Calculated properties

| crystal | space group | case | functional | remark | result |
|---|---|---|---|---|---|
| reduced-density amorphous InGaZnO4 (ρ = 5.24 g cm⁻³) | - | O atom (bonded to 1 In, 2 Ga and 1 Zn; to 2 Ga and 1 Zn without the defect; 2.99 Å from the defect) at an O vacancy (charge 0; the missing O was bonded to 2 In and 1 Zn; nearest metals In at 1.6 Å, In at 1.7 Å, Zn at 2.2 Å, Ga at 3.2 Å and Zn at 3.3 Å) | LAK on r²SCAN geometries | such values missed their lab check; a learned potential made the glass | ¹⁷O quadrupole coupling C_Q (eQV_zz/h) 3.12 MHz |
| α-AlF3(01-12) at the pentacoordinated surface site | - | reaction Al* + F* + HCl(g) → AlCl* + HF(g) at a top Al atom (originally bonded to 5 F), 1.92 nm² cell | r²SCAN+rVV10 | not checked against measurements; a state may be metastable | ΔE_uptake of the ligand 1.00 eV |
| fluorinated monoclinic ZrO2(-111), with 18.0 F per nm² | - | etch step *ZrF5 + *O + HF(g) + HF(g) → *ZrF5-F + *O-H + HF(g) (HF splitting its H-F bond over ZrF5 and O, with a second HF as the proton's relay), 1.33 nm² cell | r²SCAN+rVV10 | other bonds change too; the saddle covers only a later part of the step; the surface is metastable, as it has a lower form | zero-point vibrational energy (ZPVE) correction to the barrier height from the adsorbed state -0.10 eV; vibrational zero-point correction to the saddle-point energy relative to the infinitely separated reactants 0.05 eV |
| a-Si3N4 with an areal density of 4.3 per nm² for NH2 and 4.3 per nm² for NH | - | reaction [C4H7O2]* + MoCl5 → Cl* + [C4H7O2]MoCl4 at a full inhibitor layer of butanoic acid (bound by nPrCOOH + NH2* → C4H7O2* + NH3; 4.3 per nm²), 1.16 nm² cell, gas at 10 Pa | transition-state theory on r²SCAN+rVV10 | not checked against measurements; a structure isn't fully relaxed; from a constrained structure, not a true saddle; its edge-sharing tetrahedra may be unusually reactive; its electronic state is in doubt; one patch of a glass that a learned potential made; other bonds change too; the final products' energy is unknown; the slab has a lower form; with estimated vibrations | log10 of the site-normalised net rate (s⁻¹) at 250 °C, parallel reactions not considered -37.6; log10 of the site-normalised net rate (s⁻¹) at 400 °C, parallel reactions not considered -29.6; log10 of the site-normalised net rate (s⁻¹) at 550 °C, parallel reactions not considered -24.6 |
| gas-phase protolysis Ru(dmpd)2 + HCl → Ru(dmpd)Cl + Hdmpd | - | Hdmpd: 2,4-dimethyl-1,3-pentadiene, dmpd: 2,4-dimethylpentadienyl | ωB97M-V//ωB97X-D3(BJ) | this method missed its lab check on activation energies | singlet TS enthalpy at 298 K with respect to the isolated reactants (step 2 of 2) 43.2 kJ mol⁻¹ |
| Cu/C/Cu sandwich with fcc (001) leads and an C coverage of 7 atoms/nm² | - | listed from the bottom up, close-packed rows parallel | DFT (r2SCAN) | an idealized interface | average Bader charge of C atoms in the interlayer -0.52 e; nearest-neighbor C-Cu distance (shortest) 1.99 Å |
| Si-terminated PtSi(011) slab (axes b < a < c) carrying adsorbed SiClI3 | - | - | rev-vdW-DF2 | a pose with a barely broken bond is lower; some starts fell apart, so it may be short-lived | ΔZPE of adsorption 0.01 eV; q_Bader(ads) -0.01 e; ΔΦ_ads at an area of 1.58 nm² per adsorbate -0.06 eV; harmonic ν_max of the adsorbate 532 cm^-1 |
| gas-phase DEA process e⁻ + Pd(OH) → Pd + OH⁻ | - | - | PBE0-D3(BJ)//ωB97X-D3(BJ) | not checked against measurements | 0 K thermochemical threshold energy 0.73 eV |
| amorphous HfO2 with 6.7 OH per 100 Å² of surface | - | reaction HfCl4 → HfCl3* + Cl* at a full inhibitor layer of benzenethiol (bound by PhSH + OH* → C6H5S* + H2O; 4.2 per nm²), less one molecule per cell,, 1.19 nm² cell | ωB97M-V//r²SCAN+rVV10 | not checked against measurements; one patch of a glass that a learned potential made; the top may be a constrained point on the way into the layer | transition-state energy relative to the separated reactants -0.72 eV; ΔE‡ (from the adsorbed state) 0.89 eV; transition-state energy difference between the inhibited and uninhibited surfaces (inhibited − uninhibited, each at its best site) 1.82 eV |
| K single atom + 21.8° 5/7 tilt GB (B-B bonds) in free-standing h-BN monolayer | - | at the transition state for passing through | r²SCAN+rVV10 | - | vertical displacement from the sheet midplane, upward positive 0.10 Å; QTAIM charge of K 0.74 e; μ_K (Hirshfeld) 0.07 μB; net spin moment 1 μB; nearest-neighbor K–N distance 2.19 Å; nearest-neighbor K–B distance 2.23 Å |
| gaseous Ni(CO)(PH3) | - | name: carbonyl(phosphine)nickel | B2GP-PLYP-D3(BJ)//ωB97X-D3(BJ) | not checked against measurements; the double hybrid and the other functionals disagree; an electronic state is unsure | IP_vert 8.10 eV |
| amorphous In-Ga-Zn oxide (In:Ga:Zn = 1:1:4) | - | 48 Zn atoms, defect-free, quenched sample 3 | HSE06 on r²SCAN geometries | such values missed their lab check; a learned potential made the glass | average absolute nuclear quadrupole coupling constant C_Q of ⁶⁷Zn across all sites 18.8 MHz; mean absolute ⁶⁷Zn quadrupolar coupling constant C_Q over the 40 sites coordinated by 4 O atoms 19.1 MHz; mean absolute ⁶⁷Zn quadrupolar coupling constant C_Q over the 7 sites coordinated by 5 O atoms 17.8 MHz |
| interstitial F in amorphous In-Ga-Zn oxide (In:Ga:Zn = 3:1:2) | - | charge -1, as a fluoride ion, with F bonded to Ga at 2.22 Å, In at 2.28 Å, In at 2.44 Å | DFT (r2SCAN) | a learned potential made the glass | highest harmonic LVM wavenumber of the defect in a rigid host 291 cm^-1; q_Bader of that F -0.82 e |
| zinc-blende SiGe | F-43m | interstitial Zn, an ordered alloy, in its lowest form at each charge | hybrid DFT (HSE06) | not checked against measurements | ΔE^f (q = +1, E_F = E_v, hydrostatic, ΔV/V_0 = -1.5%) 112 meV; ΔE^f (q = +1, E_F = E_v, hydrostatic, ΔV/V_0 = +1.5%) -108 meV; ΔE_form (-2% biaxial strain, (001) plane, q = +1, E_F at VBM) 279 meV; ΔE_form (+2% biaxial strain, (001) plane, q = +1, E_F at VBM) -25 meV; change in defect formation energy at -1% strain under uniaxial stress along [110], charge state +1, Fermi level at the VBM 115 meV; change in defect formation energy at +1% strain under uniaxial stress along [110], charge state +1, Fermi level at the VBM -6 meV |
| indium zinc oxide (amorphous, 5 In per 1 Zn) | - | In atom (neighbours O at 2.04, 2.10, 2.17, 2.25, 2.25 and 2.34 Å; nearest metal Zn at 2.98 Å; 3.95 Å from the defect) at an O vacancy holding two H (charge +1; as two H on metals; the missing O was bonded to 4 In and 1 Zn; nearest metals Zn at 1.9 Å, In at 2.4 Å, In at 2.6 Å, In at 2.8 Å and In at 2.8 Å) | DFT (r2SCAN) | a learned potential made the glass; the structure isn't a minimum in HSE06; this method's Ga and In couplings were 30 to 70% too small in two measured radicals; the isotropic part lacks core polarization; this form is never the stable one in HSE06 | isotropic ¹¹⁵In HFCC -21.1 MHz; principal value of A(¹¹⁵In) with the smallest magnitude -20.6 MHz; ¹¹⁵In HFCC (intermediate-magnitude principal component) -21.0 MHz; largest-magnitude principal value of the ¹¹⁵In hyperfine tensor -21.7 MHz |
| amorphous Al2O3 with 7.2 OH per nm² | - | surface O atom (bonded to H and Al, and to Si of the adsorbate; 0.5 Å below the adsorbate-free surface's top heavy atom) beside intact adsorbed SiBr4, coverage 0.90 per nm² | PBEsol ΔSCF on r²SCAN+rVV10 geometries | its lab check passed, but had no case like this; one small patch, and a learned potential made the glass; the surface is metastable, as it has a lower form; at best metastable, as a reacted form is lower | E_B(O 1s) (adsorbate-free surface E_vac = 0, calibrated to one experimental line) 538.21 eV; ΔBE(O 1s) vs. the substrate peak 2.17 eV |
| detachment of CH2CHCH2 from surface-bound Mo(CH2CHCH2), with both CH2CHCH2 and Mo staying adsorbed, on Mo(110) | - | - | harmonic transition-state theory on r²SCAN+rVV10//rev-vdW-DF2 | the same calculation in rev-vdW-DF2 missed its lab check on barriers | log10 k_fwd (s⁻¹) at 200 °C 6.8; log10 k_fwd (s⁻¹) at 300 °C 7.8; log10 k_fwd (s⁻¹) at 400 °C 8.5; 300 °C reverse rate constant per site at unit coverages, log10(k/s⁻¹) 6.5 |
| 4H-SiC | P6_3mc, No. 186 | carbon self-interstitial next to oxygen at an interstitial site, 4H polytype, charge 0, C1 symmetry, local vibrational mode: the highest of 6 | DFT (r2SCAN) | - | harmonic isotope shift ν(¹³C) − ν(¹²C) for substitution of the defect C atom -33.3 cm^-1; Δω_harm (¹⁶O → ¹⁸O at the defect O) -2.2 cm^-1; harmonic isotope shift ν(¹³C) − ν(¹²C) for one C neighbor 1.52 Å from the defect's C -8.8 cm^-1 |
| H added to a threefold-coordinated C atom (bonded to three Si) near the 4H-SiC(0001)–Al2O3 interface | - | 1.1 Å into the 4H-SiC from interface 2, the C face, (000-1), of 4H-SiC against Al2O3 | DFT (r2SCAN) | one site in one model; a lower structure may be missing; the same calculation in HSE06 missed its lab check | hydrogen binding energy (positive when bound, relative to the free atom) for a charge-conserving reaction at q = 0 4.16 eV; E_b(H) (free-atom reference, E_F = E_V of 4H-SiC, positive if bound) 4.16 eV; energy cost of removing the bound H as a free atom with E_F at mid-gap of 4H-SiC 3.79 eV; binding energy relative to an isolated H atom with the Fermi level at the conduction band minimum of 4H-SiC (positive = bound) 2.49 eV |
| atomic O on the Si-terminated NiSi2(111) surface | - | 2.0 O atoms/nm², most stable site | RPBE on rescaled rev-vdW-DF2 geometries | the same calculation in rev-vdW-DF2 missed its lab check on pure metals | adsorption energy of O relative to H2O(g) − H2(g) (negative = exothermic) 0.31 eV |
| OH-terminated α-cristobalite SiO2(101) with 4.9 OH nm⁻² as single silanols | - | reaction O-AlMe2* + OH → O-AlMe(OH)* + Me (ligand's substitution by a radical; following O-H* + AlMe3 → O-AlMe2* + CH4; the grafted Al is bonded to one O and one OH of the surface), 1.63 nm² cell | RPBE//r²SCAN+rVV10 | not checked against measurements; an electron probably moves on adsorption; the surface has already gained unpaired spins | transition-state energy above the adsorbed reactants 0.09 eV |
| gas-phase ion-pair process e⁻ + SiH(OSiH3) → SiH⁺ + SiH3O⁻ + e⁻ | - | - | B2GP-PLYP-D3(BJ)//ωB97X-D3(BJ) | not checked against measurements | 0 K thermochemical threshold energy 9.98 eV |
| fluorinated ZnO(10-10) (wurtzite, rearranged, with F) following O → 2 F substitution at 0.7 sites/nm² | - | 1.34 nm² cell | r²SCAN+rVV10 | a rebuilt layer, which a real surface needn't reach; from a provisional projection | avg. ICOHP of intact Zn–F/Zn–O back bonds, before modification, surface Zn binding 1 added F -1.65 eV; mean back-bond ICOHP after the modification step for surface zinc bearing 1 added F (intact bonds to fluorine and oxygen only) -1.79 eV |
| In-Ga-Zn oxide (amorphous, 5:1:6 metal atomic ratio) | - | O atom (bonded to 2 In and 2 Zn; 2.82 Å from the defect) at an O vacancy holding one H (charge +1; as H on metal; the missing O was bonded to 1 In, 1 Ga and 2 Zn; nearest metals Ga at 1.8 Å, Zn at 2.0 Å, In at 2.1 Å, Zn at 2.7 Å and Zn at 3.0 Å) | DFT (r2SCAN) | not checked against measurements; a learned potential made the glass; without the cell's charged background, about 0.2 eV higher per unit of positive charge; with the core hole its sign may differ | initial-state oxygen 1s core-electron binding energy minus its mean value in the film without defects -0.14 eV; initial-state O 1s core-level binding energy shift relative to the same atom in the defect-free structure 0.20 eV |